Simulation summary

With HSE, we obtain for Mo2CP (space group P63/mmc) (on the lattice of V2CP) a calculated band gap of 0.0 eV.
Calculations on ordered Mg<sub>0.4</sub>Hg<sub>0.6</sub>S<sub>0.8</sub>Se<sub>0.2</sub> (space group R3m) with N12-SX yield a calculated smallest direct gap of 0.952 eV.
With vdW-DF2, we obtain for CuZr<sub>2</sub>N (space group R3m) a volume per atom of 17 Å³ per atom.
With SevenNet-0 (machine-learned potential), we obtain for Mg<sub>2</sub>La<sub>3</sub>In (space group P4/mmm) a Voigt–Reuss–Hill shear modulus of 9.28 GPa, an aggregate Young's modulus Y (VRH) of 25.84 GPa, a C<sub>11</sub> of 45.18 GPa, a C<sub>12</sub> of 37.98 GPa, a C<sub>13</sub> of 37.22 GPa and a C<sub>33</sub> of 44.77 GPa.
Calculations on K3Ag3P2 (space group R-3m) with r²SCAN yield a volume per atom of 26 Å³ per atom.
With r²SCAN, we obtain for SrSn<sub>2</sub>As<sub>2</sub> (space group C2/m) a unit cell dimension a of 7.339 Å, a cell length b of 4.246 Å, a c of 9.314 Å, a density ρ of 5.629 g/cm3, a nearest-neighbor distance averaged over all atoms of 2.868 Å and an avg. distance from As to its 6 NNs of 2.975 Å.
Calculations on LaMn<sub>2</sub>AlGaC (space group P4mm) with r²SCAN yield a density ρ of 6.095 g/cm3, a nearest-neighbor distance averaged over all atoms of 2.368 Å, an avg. distance from Al to its 4 NNs of 2.586 Å and an avg. distance from Ga to its 4 NNs of 2.574 Å.
With HSE, we obtain for SrLu<sub>2</sub>S<sub>2</sub>H<sub>4</sub> (space group I4/mmm) (+0.5% uniaxial strain along [100]) a c of 18.81 Å, a density ρ of 6.359 g/cm3, a nearest-neighbor distance averaged over all atoms of 2.445 Å, a minimum first-shell distance around Sr of 2.404 Å, a d<sub>max</sub> from Sr to its first coordination shell of 2.411 Å and an average strain perpendicular to the loading direction of -0.106 %.
Calculations on NbCoSi<sub>2</sub> (space group P4/nmm) with HSE12s (remark: without LO-TO splitting) yield an ω<sub>max</sub>(Γ) of 440 cm-1.
Calculations on K<sub>2</sub>MgH<sub>4</sub> (space group I4/mmm) with GGA-PBEsol (remark: without LO-TO splitting) yield an ω<sub>max</sub>(Γ) of 1195 cm-1.
Calculations on TaRuCoCu (space group F-43m) with HISS yield a DOS within ~0.2 eV of E<sub>F</sub> of 0.541 states/eV per atom and a ⟨v<sub>F</sub>⟩ of 4.729 10⁵ m/s.
Calculations on V2MoRh (space group Fm-3m) with SG4 yield a formation energy of -0.2 eV atom⁻¹.